harmonic transition-state theory on r2SCAN+rVV10//rev-vdW-DF2 run on dissociation of adsorbed CH3CH2CH2 into adsorbed CH3CH2CH and adsorbed H on the Si-terminated (021) surface of C49-TiSi2 (indexed with a < c < b) (remark: the same calculation in rev-vdW-DF2 missed its lab check on barriers) finished: log10 of the forward rate constant in s⁻¹ (200 °C) = 3.4, log10 of the forward rate constant in s⁻¹ (300 °C) = 5.0, log10 of the forward rate constant in s⁻¹ (400 °C) = 6.2, log10 of the backward rate constant in s⁻¹ (300 °C, per site at unit coverages) = 8.2
rev-vdW-DF2 run on step in which adsorbed TaI5 and adsorbed AlH2 react to give adsorbed TaI4 and adsorbed AlH2I on Al-terminated Al3Ta(110) (remark: further bonds break past the saddle) finished: Ta-I distance in the transition state (breaking bond) = 3.23 Å, I-Al distance in the transition state (forming bond) = 3.52 Å, magnitude of the transition state's imaginary frequency (rigid slab) = 22 cm-1, net Bader charge on the adsorbate in the transition state = -2.42 e, zero-point correction to the forward barrier = 0.00 eV
ωB97M-V/SMD//B3LYP-D4 run on the third transition state in the aqueous cleavage of the Si-N bond of Si(NH2)3-NHSi(CH3)3 (a cluster model of SiCN) by HF with H3O⁺, 3 further explicit waters, etchant at 1 mol/L, its parts already together, associative path; at this point: 2 H transfers finished: Si-N Wiberg bond order (bond to the leaving group) = 0.67, intrinsic atomic orbital charge on the central Si = 1.76 e, intrinsic atomic orbital charge on the leaving N = -1.14 e
HISS + transition-state theory with r2SCAN prefactors run on an O vacancy in amorphous In-Ga-Zn oxide (In:Ga:Zn = 4:1:1), 174-atom sample no. 1 (remark: a learned potential made the glass; not checked against measurements; the highest saddle's energy is only estimated) finished: activation energy of the defect's diffusivity (charge +2, 100 to 400 °C) = 1.71 eV, log10 of the diffusivity's Arrhenius prefactor in cm²/s (charge +2, 100 to 400 °C) = -1.2
ωB97M-V//ωB97X-D3(BJ) run on gaseous FeO, name: iron monoxide finished: change in the cation's energy on relaxing from the neutral's geometry = 0.00 eV
HSE06 on r2SCAN geometries run on Ge in Fd-3m, Zn on Ge's site at the 90° Shockley partial, Burgers vector 1/6⟨112⟩, line along ⟨110⟩, glide plane (111), core structure: glide set, with the double-period reconstruction, one defect per 16.1 Å of line (remark: the same calculation in r2SCAN missed its lab check in Si; an electronic state is unsure) finished: binding energy to the dislocation (positive if they attract, charge -2) = 0.56 eV
DD-PBE0 run on F-for-O substitution in amorphous Ga-Zn oxide with 5 Ga to every 1 Zn, Ga–O bond distances of 1.81, 1.87 and 1.96 Å at this oxygen site before the defect is introduced (remark: a learned potential made the glass; not checked against measurements; one site in one model; includes a lasting rearrangement of the glass) finished: transition level below conduction band (+1/-1) = 0.43 eV
r2SCAN+rVV10 run on layered hexagonal AlN co-doped with 25 cat% Zn and 12.5 cat% Ta, held flat, unstressed, disorder represented by a single Al30Zn12Ta6N48 quasirandom cell finished: mean Bader charge of Al = 2.52 e, mean Bader charge of Ta = 2.55 e, mean Bader charge of Zn = 1.15 e, mean Bader charge of N = -2.18 e
transition-state theory on ωB97M-V//r2SCAN+rVV10 run on SiOCH, modeled as methylated amorphous SiO2 with 2.8 Si-CH3 and 1.4 OH per nm², reaction O-H* + Si3H8 → O-SiH2(SiH3)* + SiH4, cell footprint 1.45 nm², gas pressure set to 10 Pa (remark: r2SCAN+rVV10 missed its lab check on sticking probabilities; one patch of a glass that a learned potential made; the slab may have a lower form; with estimated vibrations) finished: log10 of the rate constant of the reaction from the adsorbed state in s⁻¹ (250 °C) = -5.3
r2SCAN+rVV10 on rescaled rev-vdW-DF2 geometries run on Si_ad on NiAl(110) (mixed Al/Ni termination), most favorable site, 1.4 Si atoms nm⁻² (remark: the same calculation in rev-vdW-DF2 missed its lab check on pure metals) finished: adsorption energy (Si taken from solid Si, negative if exothermic) = 0.31 eV
transition-state theory on HSE06-D3(BJ)//r2SCAN+rVV10 run on a-Ta2O5 slab with 4.7 surface OH per nm², reaction [C4H9O3P]H* + MoCl5 → [C4H9O3P]MoCl4* + HCl at a full inhibitor layer of butylphosphonic acid (bound by BuPO3H2 + OH* → PC4H10O3* + H2O; 4.7 per nm²), cell footprint 1.27 nm², gas pressure set to 10 Pa (remark: not checked against measurements; an unconfirmed saddle; one patch of a glass that a learned potential made; the slab has a lower form; with estimated vibrations) finished: log10 of the net rate per site in s⁻¹, ignoring competing reactions (250 °C) = -19.2, log10 of the net rate per site in s⁻¹, ignoring competing reactions (400 °C) = -14.9, log10 of the net rate per site in s⁻¹, ignoring competing reactions (550 °C) = -12.1
HISS run on an O vacancy near the interface of Al2O3 on 4H-SiC(0001), 1.8 Å into the amorphous Al2O3 from interface 2, the C face, (000-1), of 4H-SiC against Al2O3, at a site bonded to 3 Al, Fermi level at the VBM of 4H-SiC, against O2 molecules (remark: one site in one model; includes a wider rearrangement of the stack; not converged with the cell's size; a lower structure may be missing; not checked against measurements) finished: formation energy (charge +2) = 3.70 eV
rev-vdW-DF2//r2SCAN+rVV10 run on initially unpassivated ruthenium (0001) surface with hydrogen adsorbed to an areal density of 15.9 atoms/nm², in-plane supercell area: 0.76 nm2 (remark: r2SCAN+rVV10 missed its lab check on level shifts) finished: work function = 5.19 eV, change in work function from the unmodified surface = -0.04 eV
DFT-HSE06 run on diamond cubic Si in Fd-3m, Au on Si's site next to Te on Si's site, net spin 2 μB at charge +1 and 1 μB at charge 0 (remark: the spin is unsure) finished: mass-weighted displacement ΔQ between the charge states (+1/0) = 2.63 amu^½ Å, largest displacement of an atom between the charge states (+1/0) = 0.13 Å
DLPNO-CCSD(T)/CBS//B3LYP-D4 plus ωB97M-V/SMD solvation run on silicon–chlorine bond cleavage by HF in aqueous media on a halogen-etched silicon surface modeled as a Si(SiH3)3–Cl cluster, associative attack at 1 molar etchant, with 3 more water molecules included explicitly (remark: this method missed its lab check; no saddle was found, so a constrained structure stands in for it) finished: Gibbs energy of the second transition state relative to the separated reactants (Si-Cl breaks, 25 °C) = 74.3 kJ/mol
r2SCAN-D4//ωB97X-D3(BJ) run on gaseous CrI, name: chromium monoiodide (remark: not checked against measurements; a ground state's spin is unsure; probably a little low, as the bonds to iodine come out too short) finished: anion vertical detachment energy = 1.57 eV
DFT-HSE06 run on Si dangling bond (backed by two Si and one O) with added H near the interface of HfO2/nitrided SiO2 on Si(001), 0.4 Å into the silicon from its lower (001) interface with SiO2 (interface 4) (remark: one site in one model) finished: net spin moment (charge state 0) = 0.00 μB
ωB97M-V//ωB97X-D3(BJ) run on gaseous HSCH2CH2SH, name: 1,2-ethanedithiol (remark: not checked against measurements; the ion is at best metastable) finished: adiabatic electron affinity (the anion is in loosely held pieces) = -0.29 eV, anion vertical detachment energy (the anion is in loosely held pieces) = 2.94 eV
transition-state theory on r2SCAN+rVV10 run on β-Si3N4(0001) with 6.0 OH and 6.0 NH per nm², reaction Ru(dmbd)(CO)3 → Ru(dmbd)(CO)2* + CO (Ru(dmbd)(CO)3 = tricarbonyl(2,3-dimethylbutadiene)ruthenium), 1.50 nm² cell, gas at 10 Pa (remark: this method missed its lab check on sticking probabilities; the slab has a lower form; with estimated vibrations) finished: log10 of the net rate per site in s⁻¹, ignoring competing reactions (150 °C) = -12.0, log10 of the net rate per site in s⁻¹, ignoring competing reactions (250 °C) = -9.9, log10 of the net rate per site in s⁻¹, ignoring competing reactions (350 °C) = -8.5, log10 of the net rate per site in s⁻¹, ignoring competing reactions (450 °C) = -7.4
DFT-r2SCAN run on Rh in Fm-3m, Zn on Rh's site finished: relaxation volume (216-site supercell) = -0.3 Å³, distance from the defect atom to the nearest Rh atom = 2.69 Å, Bader charge of the Zn defect atom = 0.52 e
RPBE run on TiAl2 in Cmmm, No. 65, vacancy-mediated Ti self-diffusion jump, initial and final sites 3.99 Å apart, fractional Δr = (0, 0, 1), lattice parameter a smaller than b (remark: not checked against measurements) finished: energy barrier = 5.10 eV
B2GP-PLYP-D3(BJ)//ωB97X-D3(BJ) run on dissociative ionization of gaseous SeOF3 into SeOF2 + F⁺ + 2 e⁻ by electron impact (remark: not checked against measurements) finished: thermochemical threshold energy at 0 K = 18.10 eV
rev-vdW-DF2 run on an antiparallel bilayer of SnS2 in AbC AcB stacking, under a vertical pressure of 1 GPa, sites lettered from the bottom, anions in capitals (remark: not checked against measurements) finished: electrostatic potential step (vacuum above minus below) = 30.0 mV, interlayer shear mode of rigid layers = 25.1 cm-1, interlayer breathing mode of rigid layers = 40.2 cm-1, mean electrostatic potential at the upper layer's atoms minus the lower's = 30.2 mV
DFT-HSE06 run on HfO2:(La,Ta) in the polar Pca2₁ phase, on 6.25% and 6.25% of cation sites respectively, no applied stress, random alloy modelled by one Hf28La2Ta2O64 SQS, single-domain, axis convention: 1 the longest axis, 3 parallel to P on the fluorite-referenced branch (remark: not checked against measurements) finished: piezoelectric constant e33 = -1.45 C/m², piezoelectric constant e31 = -2.22 C/m², piezoelectric constant e32 = -1.45 C/m², piezoelectric constant e15 = -0.35 C/m², piezoelectric constant e24 = 0.55 C/m²
rev-vdW-DF2 run on solid Co(C6H10O)(C5H5) (C6H10O has SMILES C=CCOCC=C), crystalline molecular solid, P21/c symmetry, primitive-cell Z = 4 finished: mean Co-C bond length = 2.054 Å, shortest intermolecular C-H contact = 2.58 Å, shortest intermolecular O-H contact = 2.46 Å, shortest intermolecular H-H contact = 2.21 Å, shortest intermolecular Co-C contact = 4.06 Å
B2GP-PLYP-D3(BJ)//ωB97X-D3(BJ) run on gaseous FeI2(CO)4, name: tetracarbonyldiiodoiron (remark: not checked against measurements; probably a little low, as the bonds to iodine come out too short) finished: vertical electron affinity = 1.98 eV, anion vertical detachment energy = 3.79 eV
rev-vdW-DF2 run on atomic chlorine adsorbed on cobalt (0001) (remark: this method missed its lab check on binding energies) finished: harmonic free energy of adsorption at 10 Pa (200 °C) = -2.78 eV, harmonic free energy of adsorption at 10 Pa (300 °C) = -2.57 eV, harmonic free energy of adsorption at 10 Pa (400 °C) = -2.37 eV
HSE06 ΔSCF on r2SCAN geometries run on a-InGaZnO (In:Ga:Zn = 5:1:3), O atom (neighbours Zn at 2.11 Å (which has 4 O), In at 2.12 Å (5 O), Zn at 2.20 Å (5 O), In at 2.32 Å (5 O); 2.54 Å from the defect) at an O vacancy (charge +2; the missing O was bonded to 3 In; nearest metals In at 2.3 Å, In at 2.6 Å, In at 2.6 Å, Zn at 2.9 Å and In at 2.9 Å) (remark: not checked against measurements; a learned potential made the glass; without the cell's charged background, about 0.2 eV higher per unit of positive charge) finished: core-level O 1s binding-energy shift (relative to its element's mean in the defect-free film) = 0.02 eV
ωB97X-D3(BJ) run on gaseous OsOF⁺, singlet, cation of: fluorooxoosmium (remark: a ground state's spin is unsure) finished: harmonic wavenumber (mode 1 of 3 in ascending order) = 122 cm-1, harmonic wavenumber (mode 2 of 3 in ascending order) = 779 cm-1, harmonic wavenumber (mode 3 of 3 in ascending order) = 1182 cm-1
r2SCAN+rVV10 run on clean (111) facet of Cu, (cyclopentadienyl)tris(dimethylamido)hafnium adsorbed on a full inhibitor layer of butylphosphonic acid (bound by BuPO3H2 → PC4H10O3* + ½ H2; 5.4 per nm²), less one molecule per cell,, 1.48 nm² periodic slab model (remark: the reference layer relaxed to a lower form) finished: shortest distance from the molecule's Hf to an inhibitor's H = 3.27 Å, height of the precursor's Hf above the undisturbed layer's top heavy atom = 3.5 Å, net Bader charge of the adsorbed molecule = 0.01 e
PBEsol on r2SCAN+rVV10 geometries run on M-phase (P21/c) HfO2 (-111) film with 6 layers of metal ions and vacuum on both sides, Hf-site Lu doping in the second metal layer, 2 Lu and 1 vacant O site per 44 Å² of film, uncapped (remark: not checked against measurements) finished: solution energy (taking up bixbyite Lu2O3 and giving off monoclinic HfO2) = 0.536 eV per Lu, change on doping in the vacuum-level step (face near the dopants minus far face) = -0.17 eV
DFT-r2SCAN run on amorphous In-Ga-Zn oxide (In:Ga:Zn = 1:3:2), O atom (bonded to 2 Ga and 1 Zn; 3.90 Å from the defect) at interstitial H (charge +1; as a hydroxyl; nearest metals Ga at 2.3 Å, Zn at 2.4 Å, Ga at 3.3 Å, Zn at 3.3 Å and Zn at 3.4 Å) (remark: not checked against measurements; a learned potential made the glass; without the cell's charged background, about 0.2 eV higher per unit of positive charge; with the core hole its sign may differ) finished: initial-state O 1s binding-energy shift (relative to its element's mean in the defect-free film) = 0.19 eV, initial-state O 1s binding-energy shift (relative to the same atom without the defect) = 0.29 eV